First-principles data

- amorphous InGaZnO4, 24 Ga atoms, defect-free, quenched sample 5: HSE06 on r²SCAN geometries (remark: such values missed their lab check; a learned potential made the glass) mean abs(C_Q) of Ga-71 over all sites 17.3 MHz, site-averaged magnitude of the ⁷¹Ga NMR quadrupolar coupling C_Q (18 sites with 4 O in the first coordination shell) 17.1 MHz, site-averaged magnitude of the ⁷¹Ga NMR quadrupolar coupling C_Q (5 sites with 5 O in the first coordination shell) 19.6 MHz
- a-In–Ga–Zn–O with cation ratio In:Ga:Zn = 1:3:6, 21 Ga atoms, defect-free, quenched sample 3: r2SCAN meta-GGA (remark: such values missed their lab check; a learned potential made the glass) mean abs(C_Q) of Ga-71 over all sites 14.4 MHz, site-averaged magnitude of the ⁷¹Ga NMR quadrupolar coupling C_Q (19 sites with 4 O in the first coordination shell) 15.2 MHz
- a-In–Ga–Zn–O with cation ratio In:Ga:Zn = 2:1:1, 18 Ga atoms, defect-free, quenched sample 5: r²SCAN with semicore states (remark: such values missed their lab check; a learned potential made the glass) mean abs(C_Q) of Ga-71 over all sites 17.4 MHz, site-averaged magnitude of the ⁷¹Ga NMR quadrupolar coupling C_Q (17 sites with 4 O in the first coordination shell) 17.7 MHz
- a-In–Ga–Zn–O with cation ratio In:Ga:Zn = 2:2:1, 28 Ga atoms, defect-free, quenched sample 7: r2SCAN meta-GGA (remark: such values missed their lab check; a learned potential made the glass) mean abs(C_Q) of Ga-71 over all sites 16.1 MHz, site-averaged magnitude of the ⁷¹Ga NMR quadrupolar coupling C_Q (18 sites with 4 O in the first coordination shell) 17.2 MHz, site-averaged magnitude of the ⁷¹Ga NMR quadrupolar coupling C_Q (9 sites with 5 O in the first coordination shell) 15.1 MHz
- a-In–Ga–Zn–O with cation ratio In:Ga:Zn = 1:2:1, 36 Ga atoms, defect-free, quenched sample 3: r2SCAN meta-GGA (remark: such values missed their lab check; a learned potential made the glass) mean abs(C_Q) of Ga-71 over all sites 17.3 MHz, site-averaged magnitude of the ⁷¹Ga NMR quadrupolar coupling C_Q (24 sites with 4 O in the first coordination shell) 17.2 MHz, site-averaged magnitude of the ⁷¹Ga NMR quadrupolar coupling C_Q (11 sites with 5 O in the first coordination shell) 17.6 MHz
- non-crystalline In-Ga oxide of metal composition In:Ga = 1:1, 36 Ga atoms, defect-free, quenched sample 1: LAK on r²SCAN geometries (remark: such values missed their lab check; a learned potential made the glass) mean abs(C_Q) of Ga-71 over all sites 16.4 MHz, site-averaged magnitude of the ⁷¹Ga NMR quadrupolar coupling C_Q (21 sites with 4 O in the first coordination shell) 17.5 MHz, site-averaged magnitude of the ⁷¹Ga NMR quadrupolar coupling C_Q (13 sites with 5 O in the first coordination shell) 14.2 MHz
- a-In–Ga–Zn–O with cation ratio In:Ga:Zn = 3:1:2, 12 Ga atoms, defect-free, quenched sample 3: LAK on r²SCAN geometries (remark: such values missed their lab check; a learned potential made the glass) mean abs(C_Q) of Ga-71 over all sites 12.5 MHz, site-averaged magnitude of the ⁷¹Ga NMR quadrupolar coupling C_Q (10 sites with 4 O in the first coordination shell) 12.6 MHz
- amorphous In-Ga-Zn oxide (In:Ga:Zn = 5:1:3), 8 Ga atoms, defect-free, quenched sample 1: r²SCAN with semicore states (remark: such values missed their lab check; a learned potential made the glass) mean abs(C_Q) of Ga-71 over all sites 18.2 MHz
- a-In–Ga–Zn–O with cation ratio In:Ga:Zn = 1:1:2, 18 Ga atoms, defect-free, quenched sample 3: LAK on r²SCAN geometries (remark: such values missed their lab check; a learned potential made the glass) mean abs(C_Q) of Ga-71 over all sites 17.0 MHz, site-averaged magnitude of the ⁷¹Ga NMR quadrupolar coupling C_Q (13 sites with 4 O in the first coordination shell) 15.3 MHz, site-averaged magnitude of the ⁷¹Ga NMR quadrupolar coupling C_Q (5 sites with 5 O in the first coordination shell) 21.5 MHz
- amorphous In-Ga-Zn oxide (In:Ga:Zn = 1:1:4), 12 Ga atoms, defect-free, quenched sample 1: r2SCAN meta-GGA (remark: such values missed their lab check; a learned potential made the glass) mean abs(C_Q) of Ga-71 over all sites 15.6 MHz, site-averaged magnitude of the ⁷¹Ga NMR quadrupolar coupling C_Q (11 sites with 4 O in the first coordination shell) 15.0 MHz
- amorphous Ga2O3, defect-free: r2SCAN meta-GGA (remark: such values missed their lab check; a learned potential made the glass) mean size of the quadrupole coupling C_Q of ⁷¹Ga (highest of 4 quenched samples) 17.3 MHz, scatter (1σ) of the mean size of the quadrupole coupling C_Q of ⁷¹Ga (over 4 quenched samples) 0.6 MHz
- a-In–Ga–Zn–O with cation ratio In:Ga:Zn = 3:1:1, 14 Ga atoms, defect-free, quenched sample 3: HSE06 on r²SCAN geometries (remark: such values missed their lab check; a learned potential made the glass) mean abs(C_Q) of Ga-71 over all sites 17.5 MHz, site-averaged magnitude of the ⁷¹Ga NMR quadrupolar coupling C_Q (12 sites with 4 O in the first coordination shell) 18.0 MHz
- a-In–Ga–Zn–O with cation ratio In:Ga:Zn = 2:1:3, 12 Ga atoms, defect-free, quenched sample 1: r2SCAN meta-GGA (remark: such values missed their lab check; a learned potential made the glass) mean abs(C_Q) of Ga-71 over all sites 15.0 MHz, site-averaged magnitude of the ⁷¹Ga NMR quadrupolar coupling C_Q (6 sites with 4 O in the first coordination shell) 13.2 MHz, site-averaged magnitude of the ⁷¹Ga NMR quadrupolar coupling C_Q (6 sites with 5 O in the first coordination shell) 16.8 MHz